Q: What does r2SCAN+rVV10 shifted to the HSE06 gap give for K<sub>2</sub>CuAuCl<sub>6</sub> in I4/mmm?
A: The real refractive index (589 nm) is 1.28.